Calculated properties

According to r2SCAN+rVV10, the etch step *MoF4 + *F → MoF5(g) (the Mo is an adatom, and takes F from the terrace) on Mo(110) with a terrace F coverage of 3.6 nm⁻² (surface area of 1.12 nm² per cell) (remark: not checked against measurements; the open-shell product is less sure) has a reaction energy (to the separated products) of 5.54 eV and a desorption energy of the gaseous product of 4.74 eV. At the r2SCAN+rVV10//rev-vdW-DF2 level, loss of the cyclo-CH₂CHCHCHCHCH ligand from Ru(cyclo-CH₂CHCHCHCHCH)(CO)₃* to the Ru(0001) surface, leaving Ru(CO)₃* (remark: this method puts whole depositions too far uphill) shows a reaction energy (each species adsorbed separately) of -1.06 eV. At the optB88-vdW//r2SCAN+rVV10 level, the reaction O-H* + RuCpEt(CO)2 → O-RuEt(CO)2* + CpH (RuCpEt(CO)2 = dicarbonyl(cyclopentadienyl)(ethyl)ruthenium) on methylated a-SiO₂ slab modeling SiOCH, bearing 2.8 Si-CH₃ groups and 1.4 OH groups per nm² (A = 1.45 nm² per cell) (remark: not checked against measurements; one patch of a glass that a learned potential made; the slab may have a lower form) shows a reaction energy (from the separated reactants to the adsorbed products) of -0.14 eV, a reaction energy (from the separated reactants to the separated products) of 0.94 eV and a desorption energy of the gaseous product of 1.09 eV. At the RPBE//rev-vdW-DF2 level, the reaction SiHCl3* → SiHCl2* + Cl* on Si-terminated C54-TiSi2(111) (remark: not checked against measurements; an adsorbed state has a lower form, perhaps behind a barrier; a pose with a barely broken bond is lower) shows a reaction energy (each species adsorbed separately) of -0.12 eV. At the r2SCAN+rVV10//rev-vdW-DF2 level, the reaction Ir(hfac)(CO)2* + O* → Ir(CO)2* + CF3C(O)2CHC(CF3)O* on Ir(211) (hfac: hexafluoroacetylacetonate) (remark: this method puts whole depositions too far uphill) shows a reaction energy (each species adsorbed separately) of 0.25 eV.